| Crystal | Space group | System | Theory | Remark | Result |
|---|---|---|---|---|---|
| silver sesquioxide (Ag2O3) | Fdd2, no. 43 | vacant Ag site (Va_Ag) | r2SCAN with HSE06 band edges | - | transition level above valence band (+2/+1) 0.19 eV; transition level below conduction band (+2/+1) 1.56 eV; transition level above valence band (+1/-1) 1.54 eV; transition level below conduction band (+1/-1) 0.21 eV |
| perovskite YGaO3 | Pnma | Ga on Y's site | DD-RSH-CAM | further charges may be stable | transition level above valence band (+2/+1) 1.10 eV; transition level below conduction band (+2/+1) 5.90 eV; transition level above valence band (+1/0) 1.32 eV; transition level below conduction band (+1/0) 5.68 eV; transition level above valence band (0/-2) 5.59 eV; transition level below conduction band (0/-2) 1.41 eV |
| Zr3O3N2 | Cmcm, no. 63 | H at an interstitial site (H_i) | hybrid DFT (HSE06) | further charges may be stable | transition level above valence band (+1/-1) 2.92 eV; transition level below conduction band (+1/-1) 1.16 eV |
| Hf2(CN2)N2 | P-3m1 | interstitial N | DD-RSH-CAM | further charges may be stable | transition level above valence band (+3/+2) 0.98 eV; transition level below conduction band (+3/+2) 3.01 eV; transition level above valence band (+2/+1) 0.99 eV; transition level below conduction band (+2/+1) 3.00 eV; transition level above valence band (+1/0) 1.49 eV; transition level below conduction band (+1/0) 2.49 eV |
| Sc2WO6 | P42/mnm | Mn on Sc's site | r2SCAN with HSE06 band edges | further charges may be stable | transition level above valence band (0/-1) 2.31 eV; transition level below conduction band (0/-1) 1.62 eV |
| arsenopyrite-type RhP2 | P21/c | Si on P's site, site 4e at 0.17 0.12 0.81 | hybrid DFT (HSE06) | - | transition level above valence band (0/-1) 0.00 eV; transition level below conduction band (0/-1) 0.82 eV |
| stannite Ag2CdGeSe4 | - | F dopant on a Se site (F_Se) | hybrid DFT (HSE06) | - | transition level above valence band (+1/0) 0.86 eV; transition level below conduction band (+1/0) 0.01 eV |
| Li4TaNb3O12 | R3, no. 146 | N dopant on an O site (N_O), 9b site (0.01, 0.38, 0.97) | r2SCAN with HSE06 band edges | - | transition level above valence band (+3/+2) 1.86 eV; transition level below conduction band (+3/+2) 3.17 eV |